Calculated properties

When the reaction Hf(NMe2)4 → C8H23HfN4* + H* (by C-H scission; Hf(NMe2)4 = tetrakis(dimethylamido)hafnium) at a full inhibitor layer of 1,3-diisopropylimidazol-2-ylidene (bound by IiPr → IiPr*; 1.3 per nm²), less one molecule per cell, on bare copper(111) (1.48 nm² supercell) is calculated with optB88-vdW//r2SCAN+rVV10 (remark: not checked against measurements; an unconfirmed saddle), the apparent barrier (transition state vs. separated reactants) is -0.58 eV and the ETS − EIS, with the adsorbed state as initial state (IS) is 0.77 eV.

We ran transition-state theory on HSE06-D3(BJ)//r2SCAN+rVV10 on the reaction Hf(NMe2)4 → Hf(NMe2)3* + NMe2* (Hf(NMe2)4 = tetrakis(dimethylamido)hafnium) at a full inhibitor layer of (dimethylamino)trimethylsilane (bound by SiMe3(NMe2) + H* → SiC3H9* + C2H7N; 3.1 per nm²) on (-111) facet of monoclinic HfO2 bearing 2.3 terminal and 2.3 bridging hydroxyl (OH) groups per square nanometer (1.31 nm² periodic slab, gas held at 10 Pa) (remark: not checked against measurements; from a constrained structure, not a true saddle; with estimated vibrations) and found that its log k (base 10, k in s⁻¹) for the surface reaction from the adsorbed state at 250 °C is -39.1.

When tetrakis(dimethylamido)hafnium adsorbed on a full inhibitor layer of butanal (bound by butanal → C4H7O* + ½ H2; 6.1 per nm²), less one molecule per cell, on bare Co(0001) (1.47 nm² cell, gas at 10 Pa) is calculated with transition-state theory on optB88-vdW//r2SCAN+rVV10 (remark: not checked against measurements; the reference layer relaxed to a lower form; with estimated vibrations), the log10 of the equilibrium fractional coverage of the molecular (non-dissociated) precursor state at 250 °C, ignoring its reactions is -7.9.

We ran transition-state theory on rev-vdW-DF2//r2SCAN+rVV10 on the reaction C4H12NOSi* + H* → C4H13NOSi at a full inhibitor layer of bis(dimethylamino)dimethylsilane (bound by SiMe2(NMe2)2 + H* → SiC4H12N* + C2H7N; 1.9 per nm²) on disordered RuO2 layer on Ru(0001), with 3.8 OH per nm² (a model of ruthenium's native oxide) (1.57 nm² cell) (remark: r2SCAN+rVV10 missed its lab check on layers' densities and losses; its electronic state is in doubt; one patch of a glass that a learned potential made; the loss may only thin the layer) and found that its log10 of the site-normalised net rate (s⁻¹) at 150 °C, parallel reactions not considered is 0.1, its log10 of the site-normalised net rate (s⁻¹) at 250 °C, parallel reactions not considered is 3.9, its log10 of the site-normalised net rate (s⁻¹) at 350 °C, parallel reactions not considered is 6.5 and its log10 of the site-normalised net rate (s⁻¹) at 450 °C, parallel reactions not considered is 8.2.

We ran transition-state theory on r2SCAN+rVV10 on the reaction Mo(NMe2)4 → C8H23MoN4* + H* (by C-H scission; Mo(NMe2)4 = tetrakis(dimethylamido)molybdenum) at a full inhibitor layer of aniline (bound by aniline → C6H6N* + ½ H2; 2.7 per nm²), less one molecule per cell, on bare tungsten(110) (1.48 nm² periodic slab, gas held at 10 Pa) (remark: not checked against measurements; an unconfirmed saddle; with estimated vibrations) and found that its log10 of the rate constant of the reverse reaction in s⁻¹ at 250 °C is -1.2 and its log10 of the reactive sticking coefficient at 250 °C is -6.5.

When HfCl4 adsorbed on a full inhibitor layer of butanethiol (bound by BuSH + OH* → C4H9S* + H2O; 5.5 per nm²), less one molecule per cell, on (0001) facet of wurtzite-type ZnO bearing 5.6 bridging hydroxyl (OH) groups per square nanometer (1.44 nm² supercell) is calculated with r2SCAN+rVV10 (remark: the polar slab has an unscreened field), the shortest distance from the molecule's Cl to the surface's Zn is 2.43 Å, the closest Hf···S contact, Hf of the molecule to S of an inhibitor is 2.72 Å, the shortest distance from the molecule's Hf to the surface's O is 2.09 Å, the Hf height of the precursor above the pristine layer's top heavy atom is -3.5 Å and the net Bader charge on the adsorbed molecule is -0.15 e.

We ran transition-state theory on r2SCAN+rVV10 on the reaction [C4H9S]* + MoO2Cl2 → Cl* + [C4H9S]MoO2Cl at a full inhibitor layer of butanethiol (bound by BuSH + NH2* → C4H9S* + NH3; 3.4 per nm²) on NH2/H-terminated Si(100)-(2×1) (one of each per dimer, all NH2 on the same side of the dimer row) (1.18 nm² periodic slab, gas held at 10 Pa) (remark: not checked against measurements; an unconfirmed saddle; with estimated vibrations) and found that its Arrhenius activation energy for reaction from the adsorbed state (400 °C) is 1.25 eV, its log10 of the pre-exponential factor for the reaction from the adsorbed state in s⁻¹ at 400 °C is 10.4, its log k (base 10, k in s⁻¹) for the surface reaction from the adsorbed state at 400 °C is 1.0, its log10 of the rate constant of the reverse reaction in s⁻¹ at 400 °C is 2.5 and its log10 of the reactive sticking coefficient at 400 °C is -13.4.

When the reaction SiH2(NEt2)2 → C8H21N2Si* + H* (by C-H scission; SiH2(NEt2)2 = bis(diethylamino)silane) at a full inhibitor layer of butanethiol (bound by BuSH → C4H9S* + ½ H2; 5.7 per nm²), less one molecule per cell, on bare ruthenium(0001) (1.57 nm² supercell) is calculated with optB88-vdW//r2SCAN+rVV10 (remark: not checked against measurements), the reaction energy from the separated reactants to the adsorbed products is 0.06 eV.

We ran optB88-vdW//r2SCAN+rVV10 on the reaction Hf(OtBu)4 → Hf(OtBu)3* + OtBu* (Hf(OtBu)4 = tetrakis(tert-butoxo)hafnium) on bare NiAl(110) slab (0.92 nm² supercell) (remark: not checked against measurements) and found that its reaction energy from the separated reactants to the adsorbed products is -0.87 eV.

We ran transition-state theory on r2SCAN+rVV10 (no better than guessing on published processes) on the initial uptake of Mo(CO)6 with no inhibitor on bare Mo(110) versus hydroxylated wurtzite ZnO(0001), with 5.6 bridging OH per nm² (precursor at 10 Pa) (remark: this method missed its lab check on sticking probabilities; first steps on ideal surfaces, not a film's selectivity; this approach missed its lab check on selectivity; uptake on Mo(110) may be too high) and found that its log10 of the uptake selectivity for Mo(110) over ZnO (ratio of rates) at 150 °C is 3.0.

We ran r2SCAN+rVV10 on the reaction N-H* + Ru(acac)2(CO)2 → N-Ru(acac)(CO)2* + Hacac (Ru(acac)2(CO)2 = bis(acetylacetonato)dicarbonylruthenium) on a-Si3N4 slab terminated by NH2 (4.3 nm⁻²) and NH (4.3 nm⁻²) (2.33 nm² supercell) (remark: not checked against measurements; its edge-sharing tetrahedra may be unusually reactive; one patch of a glass that a learned potential made; the slab has a lower form) and found that its reaction energy from the separated reactants to the adsorbed products is 0.01 eV, its reaction energy including product desorption, relative to the separated reactants is 1.17 eV and its product desorption energy is 1.16 eV.

When the reaction WOCl4 → WOCl3* + Cl* at a full inhibitor layer of butanethiol (bound by BuSH → C4H9S* + ½ H2; 5.6 per nm²), less one molecule per cell, on bare TiN(100) (1.78 nm² cell, gas at 10 Pa) is calculated with transition-state theory on optB88-vdW//r2SCAN+rVV10 (remark: not checked against measurements; other bonds change too; the adsorbed precursor is ionized, so this holds only at about one per cell; the inhibitors move aside, over an unknown barrier; the reference layer relaxed to a lower form; the top may be a constrained point on the way into the layer; with estimated vibrations), the log k (base 10, k in s⁻¹) for the surface reaction from the adsorbed state at 400 °C is 3.9.

We ran transition-state theory on rev-vdW-DF2//r2SCAN+rVV10 on HfCl4 adsorbed on a full inhibitor layer of aniline (bound by aniline → C6H6N* + H*; 3.6 per nm²), less one molecule per cell, on bare CoSi2(111), ending in a Si-Co-Si trilayer (1.10 nm² cell) (remark: not checked against measurements; with estimated vibrations) and found that its Arrhenius parameter Ea of molecular desorption at 250 °C is 0.92 eV, its log10 of the first-order rate constant for molecular desorption in s⁻¹ at 150 °C is 6.0, its log10 of the first-order rate constant for molecular desorption in s⁻¹ at 250 °C is 8.1 and its log10 of the first-order rate constant for molecular desorption in s⁻¹ at 350 °C is 9.5.

When the reaction [C6H5FN]* + MoCl5 → Cl* + [C6H5FN]MoCl4 at a full inhibitor layer of FC6H4NH2 (bound by FC6H4NH2 + OH* → C6H5NF* + H2O; 3.6 per nm²) on non-crystalline Al2O3 with 7.2 surface OH groups per square nanometer (1.11 nm² supercell) is calculated with HSE06-D3(BJ)//r2SCAN+rVV10 (remark: not checked against measurements; one patch of a glass that a learned potential made; the slab has a lower form), the reaction energy including product desorption, relative to the separated reactants is -0.06 eV.

We ran transition-state theory on r2SCAN+rVV10 on the reaction Ru(cymene)(chd) → C16H21Ru* + H* (by C-H scission; Ru(cymene)(chd) = (1,3-cyclohexadiene)(p-cymene)ruthenium) on bare molybdenum(110) (1.12 nm² periodic slab, gas held at 10 Pa) (remark: this method missed its lab check on sticking probabilities; crowded by its periodic images; the adsorbed molecule has a nearly broken bond) and found that its Arrhenius activation energy for reaction from the adsorbed state (250 °C) is 1.65 eV, its log10 of the pre-exponential factor for the reaction from the adsorbed state in s⁻¹ at 250 °C is 12.8 and its log k (base 10, k in s⁻¹) for the surface reaction from the adsorbed state at 250 °C is -3.1.

When the reaction Ru(tmm)(CO)3 → Ru(tmm)(CO)2* + CO (Ru(tmm)(CO)3 = tricarbonyl(trimethylenemethane)ruthenium) at a full inhibitor layer of phenylphosphonic acid (bound by PhPO3H2 + OH* → PC6H6O3* + H2O; 3.4 per nm²), less one molecule per cell, on non-crystalline SiO2 with 4.1 surface OH groups per square nanometer (1.45 nm² supercell) is calculated with optB88-vdW//r2SCAN+rVV10 (remark: not checked against measurements; a higher saddle may lie on the way; from a constrained structure, not a true saddle; one patch of a glass that a learned potential made; the constraint may raise the top; the slab has a lower form), the apparent barrier (transition state vs. separated reactants) is 2.28 eV, the ETS − EIS, with the adsorbed state as initial state (IS) is 3.33 eV and the shift of the transition-state energy by the inhibitor, inhibited less uninhibited surface, each at its best site is 1.58 eV.

When the reaction N-H* + MoCl5 → N-MoCl4* + HCl on NH2/OH/NH-terminated amorphous Si2N2O (1.7, 3.4 and 3.4 groups/nm², respectively) (1.18 nm² periodic slab, gas held at 10 Pa) is calculated with transition-state theory on rev-vdW-DF2//r2SCAN+rVV10 (remark: not checked against measurements; its edge-sharing tetrahedra may be unusually reactive; one patch of a glass that a learned potential made; the adsorbed by-product has given its proton to another atom; the slab has a lower form; with estimated vibrations), the Arrhenius desorption energy E_des of the gaseous product, T = 250 °C is 0.72 eV and the log10 k_des (k_des in s⁻¹) for the gaseous product at 250 °C is 6.0.

When the reaction Ru(tmm)(CO)3 → C7H5O3Ru* + H* (by C-H scission; Ru(tmm)(CO)3 = tricarbonyl(trimethylenemethane)ruthenium) at a full inhibitor layer of butanal (bound by butanal → C4H7O* + ½ H2; 5.4 per nm²) on bare platinum(111) (1.67 nm² periodic slab, gas held at 10 Pa) is calculated with transition-state theory on rev-vdW-DF2//r2SCAN+rVV10 (remark: not checked against measurements; a higher saddle may lie on the way; an unconfirmed saddle; assumes that the H is carried off; the inhibitors move aside, over an unknown barrier; the reference layer relaxed to a lower form; with estimated vibrations), the log10 of the site-normalised net rate (s⁻¹) at 150 °C, parallel reactions not considered is -38.7, the log10 of the site-normalised net rate (s⁻¹) at 250 °C, parallel reactions not considered is -31.7 and the log10 of the site-normalised net rate (s⁻¹) at 350 °C, parallel reactions not considered is -26.9.

When the reaction Ge-H* + MoOCl4 → Ge-Cl* + MoHOCl3 on H-passivated Ge(100)-2×1 with each dimer atom bonded to one H (1.28 nm² supercell) is calculated with optB88-vdW//r2SCAN+rVV10 (remark: r2SCAN+rVV10 missed its lab check on barriers), the apparent barrier (transition state vs. separated reactants) is -0.32 eV.